Within scalar-relativistic r2SCAN, the isolated neutral Cu–Bi diatomic system (lowest electronic state found, unrestricted calculation) is found to have a ⟨S^2⟩ at 0.35 Å separation of 3.03, a ⟨S^2⟩ at 0.4 Å separation of 3.02, a ⟨S^2⟩ at 0.45 Å separation of 0.00, a ⟨S^2⟩ at 0.5 Å separation of 0.00, a ⟨S^2⟩ at 0.6 Å separation of 0.00 and a ⟨S^2⟩ at 0.7 Å separation of 0.00.
The reaction O-H* + SiH2(NHtBu)2 → O-SiH(NHtBu)2* + H2 (first ligand exchange) on hydroxylated α-cristobalite SiO₂(101) (single silanols, 4.9 OH/nm²) (calculated in a cell of 1.63 square nanometers) was studied in transition-state theory on HSE06-D3(BJ)//r2SCAN+rVV10 with a ωB97M-V cluster correction (remark: r2SCAN+rVV10 missed its lab check on barriers), where its log10 surface reaction rate constant (s⁻¹, from the adsorbed state, 100 °C) equals -8.0, its log10 surface reaction rate constant (s⁻¹, from the adsorbed state, 200 °C) equals -3.6, its log10 surface reaction rate constant (s⁻¹, from the adsorbed state, 300 °C) equals -0.7 and its log10 surface reaction rate constant (s⁻¹, from the adsorbed state, 400 °C) equals 1.3.
Within PBE0-D3(BJ)//ωB97X-D3(BJ), the gas-phase formation of MoO(NH₂NH)F₃ and HF from MoOF₄ and N₂H₄ by protonolysis (remark: the same calculation in ωB97M-V missed its lab check on activation energies) is found to have an enthalpy of activation at 298 K (singlet pathway, from separated reactants) of -12.8 kJ mol⁻¹.
Within HSE06 on r2SCAN+rVV10 geometries, a free-standing (001) film of 2 cation layers cut from monoclinic (P21/c) Hf0.5Zr0.5O2 (Hf and Zr in alternate planes, in-plane lattice relaxed, with areas as cut, bare) (remark: not checked against measurements; the film left that phase as it relaxed, and what it became depends on the search) is found to have a slab energy in excess of the bulk crystal divided by the total area of both surfaces of 0.708 J m⁻², a ΔE vs. bulk monoclinic (P21/c) of 587.8 meV per cation and an abs(E_vac(top face) − E_vac(bottom face)) of 0.00 eV.
Within r2SCAN-D4//ωB97X-D3(BJ), the gas-phase dissociation Si(SiH3)Cl2 → Si(SiH3)Cl + Cl (remark: not checked against measurements) is found to have a bond dissociation energy at 0 K of 3.87 eV.
Al/β-Mo₂N(001) (single adatom, clean surface) was studied in rev-vdW-DF2 (remark: the same calculation in r2SCAN+rVV10 missed its lab check on metal adatoms), where its energy change on adsorbing an isolated atom on the surface (negative if bound) equals -3.769 eV.
Al/Ni-terminated NiAl(110) with one outermost Al atom replaced by Br (Br shifts off the site during geometry optimization) was studied in RPBE on rescaled rev-vdW-DF2 geometries (remark: the same calculation in rev-vdW-DF2 missed its lab check on pure metals; metastable, as the impurity lies lower away from the site), where its substitutional formation energy E_f (μ_Br from gaseous HBr minus 1/2 H₂, μ_Al from bulk solid Al) equals 1.04 eV and its E_seg (vs. equivalent site 4.2 Å deep, negative when this site is preferred) equals -3.73 eV.
The reaction [C5H13O2Si]* + Ru(tmm)(CO)3 → [C5H13O2Si]Ru(tmm)(CO)2* + CO (Ru(tmm)(CO)3 = tricarbonyl(trimethylenemethane)ruthenium) at a full inhibitor layer of trimethoxy(propyl)silane (bound by Si(nPr)(OMe)3 → SiC5H13O2* + CH2O* + ½ H2; 2.0 per nm²) on clean (110) surface of molybdenum (cell footprint 1.54 nm²) was studied in optB88-vdW//r2SCAN+rVV10 (remark: not checked against measurements; from a constrained structure, not a true saddle), where its E_TS relative to the separated reactants equals 1.33 eV and its activation barrier from the adsorbed state equals 2.17 eV.
Within transition-state theory on rev-vdW-DF2//r2SCAN+rVV10, the reaction O-H* + Ru(tmm)(CO)3 → O-Ru(CO)3(tmm·H)* (Ru(tmm)(CO)3 = tricarbonyl(trimethylenemethane)ruthenium) at a full inhibitor layer of butylphosphonic acid (bound by BuPO3H2 + OH* → PC4H10O3* + H2O; 3.4 per nm²) on non-crystalline TiO₂ with 4.1 surface OH groups per square nanometer (10 Pa gas pressure, 1.46 nm² cell) (remark: not checked against measurements; from a constrained structure, not a true saddle; one patch of a glass that a learned potential made; the final products' energy is unknown; with estimated vibrations) is found to have a log10 of the net turnover frequency in s⁻¹ at 150 °C, neglecting competing reactions of -65.4, a log10 of the net turnover frequency in s⁻¹ at 250 °C, neglecting competing reactions of -53.0 and a log10 of the net turnover frequency in s⁻¹ at 350 °C, neglecting competing reactions of -44.7.
Within rev-vdW-DF2, the reaction SiH3CH3(g) → SiC(s) + 3 H2(g) (remark: not checked against measurements) is found to have a reaction energy from total electronic energies of -0.01 eV, a reaction Gibbs energy at 200 °C with all gaseous species at partial pressures of 1 bar of -1.20 eV, a reaction Gibbs energy at 300 °C with all gaseous species at partial pressures of 1 bar of -1.38 eV and a reaction Gibbs energy at 400 °C with all gaseous species at partial pressures of 1 bar of -1.57 eV.
Within optB88-vdW//r2SCAN+rVV10, the reaction F* + H2 → H* + HF on F/TiN(111) (1 ML, adsorbed at the next-layer N sites) (cell footprint 0.93 nm²) (remark: not checked against measurements) is found to have a ΔE_rxn (separated reactants → separated products) of 1.61 eV.
Within harmonic transition-state theory on optB88-vdW//rev-vdW-DF2, the reaction SiH3SiH* → SiH3* + SiH* on Si-terminated tetragonal WSi2(112) (remark: the same calculation in rev-vdW-DF2 missed its lab check on barriers) is found to have a base-10 logarithm of the forward reaction rate constant in s⁻¹ at 200 °C of 5.6, a base-10 logarithm of the forward reaction rate constant in s⁻¹ at 300 °C of 6.8, a base-10 logarithm of the forward reaction rate constant in s⁻¹ at 400 °C of 7.7 and a log10 of the reverse rate coefficient in s⁻¹ per surface site at 300 °C, for unit coverages of the reacting species of 4.3.
Within PBEsol ΔSCF on r2SCAN+rVV10 geometries, a surface Ga atom (bonded to 3 O, and to C of the adsorbate; 2.4 Å below the adsorbate-free surface's top heavy atom) beside reacted GaEt3 (split into C4H10Ga (on O) and C2H5 (on Ga)) on bare amorphous InGaZnO4 (coverage 0.86 per nm²) (remark: its lab check passed, but had no case like this; one small patch, and a learned potential made the glass; other products may be lower) is found to have a ΔE_B(Ga 2p3/2) relative to the substrate line of -0.21 eV.
Within r2SCAN, an oxygen interstitial defect complexed with oxygen incorporated on the nitrogen sublattice (Oᵢ–O_N) in β-trisilicon tetranitride (charge -1, Cs symmetry, atom: the defect's O with the longer distance to its nearest Si, with 2 Si as neighbours) (remark: the structure may be metastable in r2SCAN) is found to have a bond angle θ(Si-O-Si) of 131 degrees.
gaseous Ni(N(CH3)2)Cp was studied in r2SCAN-D4//ωB97X-D3(BJ) (remark: the singlet is spin-contaminated, so the true gap may be twice this), where its S–T gap (E_singlet − E_triplet) equals 28.3 kJ mol⁻¹.
CHCHC(CCH)CHC* dissociation into CHCC(CH)CHC* and CH* on Ru(10-15) was studied in harmonic transition-state theory on optB88-vdW//rev-vdW-DF2 (remark: the same calculation in rev-vdW-DF2 missed its lab check on barriers), where its base-10 logarithm of the forward reaction rate constant in s⁻¹ at 200 °C equals 0.7, its base-10 logarithm of the forward reaction rate constant in s⁻¹ at 300 °C equals 2.9, its base-10 logarithm of the forward reaction rate constant in s⁻¹ at 400 °C equals 4.5 and its log10 of the reverse rate coefficient in s⁻¹ per surface site at 300 °C, for unit coverages of the reacting species equals 2.4.
Within r2SCAN, a Zn atom (with a share of the trapped electrons; neighbours O at 1.96, 2.00 and 2.15 Å; nearest metal Zn at 2.60 Å; 1.76 Å from the defect) at an O vacancy holding one H (charge -1; as H on metal; the missing O was bonded to 1 In and 3 Zn; nearest metals Zn at 1.5 Å, Zn at 1.8 Å, In at 2.0 Å, Zn at 2.5 Å and Zn at 3.1 Å) in In-Zn-O in the amorphous phase (In:Zn at. ratio 1:3) (remark: such values missed their lab check; a learned potential made the glass; it may ionize in a larger cell; metals trap two of the electrons, and in HSE06 such forms are almost never as stable as charge +1) is found to have a QCC C_Q for Zn-67 of 15.9 MHz and an electric-field-gradient (EFG) asymmetry η of 0.59.
the gas-phase electron-impact dissociative ionization InClI + e⁻ → Cl⁺ + InI + 2e⁻ was studied in ωB97M-V//ωB97X-D3(BJ) (remark: not checked against measurements), where its 0 K thermochemical threshold energy equals 15.03 eV.
the gas-phase dissociation SiCl3(OPh)⁻ → SiCl2(OPh)⁻ + Cl was studied in ωB97M-V//ωB97X-D3(BJ) (remark: not checked against measurements), where its energy change on dissociation at 0 K equals 2.47 eV.
Within PBE0-D3(BJ)//ωB97X-D3(BJ), the gas-phase dissociative electron attachment e⁻ + Mo(NtBu)Me → MoMe + NtBu⁻ (remark: not checked against measurements) is found to have a 0 K thermochemical threshold energy of 3.81 eV.
Within r2SCAN on HSE06 geometries, a cobalt interstitial defect (Coᵢ) in Si (elemental silicon) (charge +1, spin 1, about Td symmetry, nucleus: Co with 10 Si at 2.42 to 2.74 Å, part of the defect and with the most spin) (remark: transition-metal guests' couplings missed their lab check; the orbital term is left out, and may be large; in a test radical the isotropic part was over 25% off the all-electron value) is found to have a ⁵⁹Co Fermi contact coupling constant of -92.0 MHz and a b(⁵⁹Co) (defined by A_∥ = a + 2b) of 0.00 MHz.
Interstitial As in C (Fd-3m) (charge +2, 1 unpaired electron, no free-carrier scattering, 1e20 defects/cm³) was studied in HSE06 (partly with r2SCAN force constants) + T-matrix and Boltzmann transport (remark: the same calculation in r2SCAN missed its lab check on dopants that give free carriers; leaves out scattering by the defect's spin or reorientation; from a small supercell, whose images affect the defect strongly), where its k_L (T = 300 K, boundary scattering length 20 nm) equals 56.3 W/mK, its k_L (T = 300 K, boundary scattering length 100 nm) equals 128 W/mK and its k_L (T = 300 K, boundary scattering length 1000 nm) equals 208 W/mK.
The etch step *ReCl2 + *Cl → ReCl3(g) (the Re is an adatom, and takes Cl from the terrace) on Re(0001) with 5.7 Cl per nm² on its terrace (1.05 nm² cell) was studied in rev-vdW-DF2//r2SCAN+rVV10 (remark: not checked against measurements; the open-shell product is less sure), where its maximum energy climb along the path through desorption, from any state to a later one equals 5.50 eV.
Within r2SCAN-D4//ωB97X-D3(BJ), the gas-phase dissociative electron attachment e⁻ + TiF3(NMe2) → TiF2(NMe2) + F⁻ (remark: not checked against measurements) is found to have a 0 K thermochemical threshold energy of 2.78 eV.
An O atom (bonded to 1 In, 1 Ga and 2 Zn; 2.81 Å from the defect) at interstitial H (charge -1; as H on metal; nearest metals In at 1.8 Å, Ga at 2.6 Å, Zn at 2.7 Å, Zn at 2.7 Å and In at 2.7 Å) in a-In–Ga–Zn–O with cation ratio In:Ga:Zn = 2:1:1 was studied in r2SCAN (remark: such values missed their lab check; a learned potential made the glass; usually not the lowest form at this charge; includes a lasting rearrangement of the glass), where its oxygen-17 quadrupolar coupling C_Q equals 1.95 MHz and its electric-field-gradient (EFG) asymmetry η equals 0.79.
Within DD-r2SCAN, carbon incorporated on the oxygen sublattice (C_O) in baddeleyite-type hafnium(IV) oxide (at the O site with 4 Hf neighbors (average distance 2.20 Å), spin moment 1 μB in the +1 charge state and 0 μB in the 0 charge state, with the +1 charge state in a metastable structure) (remark: one charge is never the lowest (negative U); the host also self-traps holes; such barriers missed their lab check, and real ones can be far lower) is found to have a classical barrier for hole capture at charge state 0 (configuration-coordinate diagram) of 1.00 eV and a hole capture barrier from Marcus theory (initial charge state 0) of 0.89 eV.
the product complex of the gas-phase reaction Si(OCH3)3(CH2CH2CH3) + Si(O)(OSiH3)3 → Si(OCH3)3(CH2CH2CH2) + Si(OH)(OSiH3)3 (doublet; second reactant: a molecular model of a non-bridging oxygen, which is an Si-O radical; surface modeled: silica) was studied in PW6B95-D3(BJ)//ωB97X-D3(BJ) (remark: not checked against measurements), where its ΔH_298 with respect to the isolated reactants equals -134.3 kJ mol⁻¹.
the gas-phase dissociative ionization e⁻ + CH2FCHF → C2H3F + F⁺ + 2 e⁻ (parent molecule: 1,2-difluoroethyl radical) was studied in r2SCAN-D4//ωB97X-D3(BJ) (remark: not checked against measurements), where its 0 K thermochemical threshold energy equals 19.71 eV.
Within r2SCAN, NbRh3 (Pm-3m) (remark: not checked against measurements) is found to have a fraction of the total Fermi surface area in closed hole pockets of 54 % and a contribution of closed electron sheets to the total Fermi surface area of 46 %.
Within ωB97M-V//ωB97X-D3(BJ), gaseous TaOI2 (name: diiodooxotantalum) (remark: not checked against measurements) is found to have a vertical IP of 8.64 eV and an adiabatic ionization energy of 8.32 eV.
Within r2SCAN+rVV10, a gain peak (mostly the rock of CH3 bonded to N) in the infrared difference spectrum (after less before, reacting groups only, field normal to the surface, 20 cm-1 line width) of the step N-H* + Hf(NEtMe)4 → N-Hf(NEtMe)3* + HNEtMe on AlN(10-10), with one NH2 on each top Al and one H on each top N (0.9 nm² cell) (remark: noisy force constants; the product may have lower forms) is found to have a band position (harmonic approximation) of 1239 1/cm.
CdRuLa₄ (F-43m, #216) (r2SCAN-relaxed structure) was studied in LAK, where its v_F (Fermi-surface average) equals 1.68 ×10⁵ m/s.